Calculated properties

| crystal | symmetry | method | result |
|---|---|---|---|
| Rb2Li14Hf3O14 | Immm | DFT-r2SCAN | dNN(Li–O) 1.89 Å; dNN(Hf–O) 2.03 Å; dNN(Rb–O) 3.03 Å |
| NbCoRhGa | F-43m | DFT-r2SCAN | dNN(Co–Ga) 2.64 Å; dNN(Nb–Co) 2.64 Å; dNN(Nb–Rh) 2.64 Å |
| SrGaGe3 | P21/m | DFT-r2SCAN | closest Ge–Ge contact distance 2.46 Å; dNN(Ga–Ge) 2.51 Å; dNN(Sr–Ge) 3.19 Å |
| Sr8Ag2In | C2/m | DFT-r2SCAN | dNN(Sr–Ag) 3.32 Å; dNN(Sr–In) 3.54 Å |
| Ra2AcTaO6 | C2/m | DFT-r2SCAN | dNN(Ta–O) 2.01 Å; dNN(Ac–O) 2.47 Å; dNN(Ra–O) 2.82 Å |
| Ba2YbTaO6 | I4/m | DFT-r2SCAN | dNN(Ta–O) 1.99 Å; dNN(Yb–O) 2.21 Å; dNN(Ba–O) 2.92 Å |
| RbSr2CoO4 | Cmcm | r2SCAN+U | dNN(Co–O) 1.80 Å; dNN(Sr–O) 2.46 Å; dNN(Rb–O) 3.06 Å |
| V5P2N | Pbam | DFT-r2SCAN | dNN(V–N) 1.97 Å; dNN(V–P) 2.31 Å |
| Rb2HgMnCl6 | Fm-3m | r2SCAN+U+rVV10 | dNN(Mn–Cl) 2.50 Å; dNN(Hg–Cl) 2.64 Å; dNN(Rb–Cl) 3.63 Å |
| Mg2ZnNiO4 | P2/m | r2SCAN+U | dNN(Mg–O) 2.09 Å; dNN(Ni–O) 2.12 Å; dNN(Zn–O) 2.13 Å |
| C18H13ClN2O | P-1 | r2SCAN+rVV10 | dNN(C–H) 1.08 Å; dNN(C–N) 1.16 Å; dNN(C–O) 1.23 Å; closest C–C contact distance 1.35 Å; dNN(C–Cl) 1.74 Å |
| V5GaSi2 | I4/mcm | DFT-r2SCAN | closest Si–Si contact distance 2.34 Å; dNN(V–Si) 2.43 Å; dNN(V–Ga) 2.57 Å |
| CsAgBaBr4 | P21/m | r2SCAN+rVV10 | dNN(Ag–Br) 2.60 Å; dNN(Ba–Br) 3.22 Å; dNN(Cs–Br) 3.50 Å |
| CaZnIn | P63/mmc | DFT-r2SCAN | dNN(Zn–In) 2.72 Å; dNN(Ca–Zn) 3.29 Å |
| CaYAl3O7 | Cmm2 | DFT-r2SCAN | dNN(Al–O) 1.72 Å; dNN(Y–O) 2.30 Å; dNN(Ca–O) 2.40 Å |
| Rh4PdBe5 | P4/mmm | DFT-r2SCAN | dNN(Rh–Be) 2.34 Å; dNN(Pd–Be) 2.48 Å |